Task: estimate the PET-OMAD-S (machine-learned potential) result for Al1 B5 Ga1 In1 N8 in Pm, no. 6.
Answer: Hill shear modulus 106.7 GPa, E_VRH 277.6 GPa, frequency of the highest optical mode at Γ in the computed cell 1204 cm-1, Poisson's ratio (Hill) 0.300, polycrystalline longitudinal elastic wave velocity vl 8.860 km s⁻¹ and speed of sound (shear waves, polycrystal) 4.732 km s⁻¹

Q: What does PET-OMat-S (machine-learned potential) give for Al1 In5 P6 in Pm, no. 6?
A: The Hill shear modulus is 33.10 GPa, the E_VRH is 84.31 GPa, the frequency of the highest optical mode at Γ in the computed cell is 400.6 cm-1, the Poisson's ratio (Hill) is 0.274, the estimated Vickers hardness (empirical correlation) is 4.997 GPa and the polycrystalline longitudinal elastic wave velocity vl is 4.976 km s⁻¹.

Task: estimate the PBEsol result for Ge1 O8 Si2 Sn1 in P1, no. 1.
Answer: Hill shear modulus 21.01 GPa, E_VRH 39.57 GPa, frequency of the highest optical mode at Γ in the computed cell 1135 cm-1, Poisson's ratio (Hill) -0.058, polycrystalline longitudinal elastic wave velocity vl 3.441 km s⁻¹ and speed of sound (shear waves, polycrystal) 2.499 km s⁻¹

Task: estimate the PET-OMat-S (machine-learned potential) result for GeSi4C in P3m1.
Answer: Hill shear modulus 55.95 GPa, E_VRH 139.9 GPa, c11 152.8 GPa, c12 51.71 GPa, c13 53.79 GPa and c33 228.6 GPa

Q: What does MACE-MPA-0+D3(BJ) (machine-learned potential) give for CdIn2SeS3 in P1?
A: The Hill shear modulus is 17.81 GPa, the E_VRH is 46.00 GPa, the frequency of the highest optical mode at Γ in the computed cell is 309.5 cm-1, the alloy formation enthalpy from the I-4 parent compounds CdIn2Se4 and CdIn2S4 is 3.146 meV per atom, the Poisson's ratio (Hill) is 0.291 and the polycrystalline longitudinal elastic wave velocity vl is 3.596 km s⁻¹.

Q: What does PET-OMat-S (machine-learned potential) give for Hf5 N8 Zr1 in I-4, no. 82?
A: The Hill shear modulus is 28.56 GPa, the E_VRH is 80.26 GPa, the frequency of the highest optical mode at Γ in the computed cell is 784.1 cm-1, the alloy formation enthalpy from the I-43d parent compounds Hf3N4 and Zr3N4 is 0.138 meV per atom and the Poisson's ratio (Hill) is 0.405.

Task: estimate the SevenNet-l3i5+D3(BJ) (machine-learned potential) result for Lu3 O6 Y1 in Pm, no. 6.
Answer: Hill shear modulus 47.01 GPa, E_VRH 127.8 GPa, Poisson's ratio (Hill) 0.359, polycrystalline longitudinal elastic wave velocity vl 4.807 km s⁻¹, speed of sound (shear waves, polycrystal) 2.254 km s⁻¹ and Debye temperature from elastic constants 323.5 K

Task: estimate the PET-OMAD-S (machine-learned potential) result for Ge1 Si1 Sn2 in P3m1, no. 156.
Answer: Hill shear modulus 24.39 GPa, E_VRH 63.40 GPa, c11 84.73 GPa, c12 37.22 GPa, c13 31.59 GPa and c33 105.1 GPa

Task: estimate the Stillinger-Weber (force field) result for Cd2 Hg1 Se1 Te2 in Imm2, no. 44.
Answer: Hill shear modulus 19.95 GPa and E_VRH 52.21 GPa

Task: estimate the PET-OMat-S (machine-learned potential) result for As1 Ga6 P2 Sb3 in P31m, no. 157.
Answer: Hill shear modulus 31.36 GPa, E_VRH 78.70 GPa, frequency of the highest optical mode at Γ in the computed cell 323.2 cm-1, alloy formation enthalpy from the P3m1 parent compounds Ga2AsSb and Ga2PSb -1.794 meV per atom, Poisson's ratio (Hill) 0.255 and estimated Vickers hardness (empirical correlation) 4.735 GPa

Q: What does PET-OMAD-S (machine-learned potential) give for C3 Nb1 Ta2 in I4/mmm, no. 139?
A: The Hill shear modulus is 152.2 GPa, the E_VRH is 390.4 GPa, the c11 is 488.1 GPa, the c12 is 271.3 GPa, the c13 is 139.7 GPa and the c33 is 609.4 GPa.

Q: What does EAM (force field) give for Co3Ni4Cu3 in P3m1?
A: The Hill shear modulus is 65.87 GPa, the E_VRH is 172.3 GPa, the c11 is 261.3 GPa, the c12 is 126.6 GPa, the c13 is 75.89 GPa and the c33 is 267.8 GPa.

Q: What does PET-OMAD-S (machine-learned potential) give for C1 Mo1 S1 Zr1 in P-6m2, no. 187?
A: The Hill shear modulus is 86.44 GPa, the E_VRH is 224.4 GPa, the c11 is 272.8 GPa, the c12 is 111.5 GPa, the c13 is 155.7 GPa and the c33 is 288.1 GPa.

Task: estimate the PBE result for Ce1 O8 Zr3 in Pm-3m, no. 221.
Answer: Hill shear modulus 92.25 GPa, E_VRH 242.6 GPa, frequency of the highest optical mode at Γ in the computed cell 644.6 cm-1, Poisson's ratio (Hill) 0.315, polycrystalline longitudinal elastic wave velocity vl 7.316 km s⁻¹ and speed of sound (shear waves, polycrystal) 3.803 km s⁻¹

Q: What does PBE give for Ge1 Se1 Sn2 Te2 in P3m1, no. 156?
A: The Hill shear modulus is 19.35 GPa, the E_VRH is 47.94 GPa, the c11 is 75.96 GPa and the c12 is 19.28 GPa.

Task: estimate the PBEsol result for Mg1 O5 Zn4 in Imm2, no. 44.
Answer: Hill shear modulus 40.26 GPa, E_VRH 110.2 GPa and Poisson's ratio (Hill) 0.369

Q: What does MACE-MPA-0 (machine-learned potential) give for GaAlNP in Pmm2?
A: The Hill shear modulus is 44.62 GPa, the E_VRH is 116.6 GPa, the Poisson's ratio (Hill) is 0.307 and the estimated Vickers hardness (empirical correlation) is 6.737 GPa.

Task: estimate the SevenNet-l3i5 (machine-learned potential) result for Ge1 Mg2 P6 Si2 Zn1 in Cm, no. 8.
Answer: Hill shear modulus 17.97 GPa, E_VRH 48.82 GPa, frequency of the highest optical mode at Γ in the computed cell 464.6 cm-1, alloy formation enthalpy from the P31m parent compounds Mg3Si2GeP6 and Zn3Si2GeP6 -0.687 meV per atom, Poisson's ratio (Hill) 0.358 and polycrystalline longitudinal elastic wave velocity vl 5.432 km s⁻¹

Q: What does GFN1-xTB (tight binding) give for Ge3 Si2 Sn7 in P3m1, no. 156?
A: The Hill shear modulus is 21.99 GPa, the E_VRH is 58.48 GPa, the c11 is 85.84 GPa, the c12 is 37.10 GPa, the c13 is 40.75 GPa and the c33 is 111.0 GPa.

Q: What does MEAM (force field) give for Al6CoNi2 in P-31m?
A: The Hill shear modulus is 40.03 GPa, the E_VRH is 107.4 GPa, the frequency of the highest optical mode at Γ in the computed cell is 381.0 cm-1, the alloy formation enthalpy from the P-3m1 parent compounds Al2Ni and Al2Co is 21.52 meV per atom, the Poisson's ratio (Hill) is 0.342 and the polycrystalline longitudinal elastic wave velocity vl is 6.153 km s⁻¹.

Task: estimate the MACE-MPA-0+D3(BJ) (machine-learned potential) result for O4 Si1 Sn1 in I41md, no. 109.
Answer: Hill shear modulus 89.93 GPa, E_VRH 237.3 GPa, c11 419.8 GPa, c12 10.22 GPa, c13 161.9 GPa and c33 558.4 GPa

Q: What does MACE-MPA-0 (machine-learned potential) give for Zr4C3N in Pm-3m?
A: The Hill shear modulus is 189.8 GPa, the E_VRH is 461.0 GPa and the alloy formation enthalpy from the Fm-3m parent compounds ZrN and ZrC is -34.45 meV per atom.

Task: estimate the PET-MAD-S 1.6+D3(BJ) (machine-learned potential) result for ZrSnSSe3 in Cm.
Answer: Hill shear modulus 19.11 GPa, E_VRH 48.01 GPa and Poisson's ratio (Hill) 0.256

Task: estimate the PET-MAD-S 1.6 (machine-learned potential) result for C6 Ta5 V1 in C2/m, no. 12.
Answer: Hill shear modulus 146.7 GPa, E_VRH 368.8 GPa, Poisson's ratio (Hill) 0.257, polycrystalline longitudinal elastic wave velocity vl 5.829 km s⁻¹, speed of sound (shear waves, polycrystal) 3.335 km s⁻¹ and Debye temperature from elastic constants 499.4 K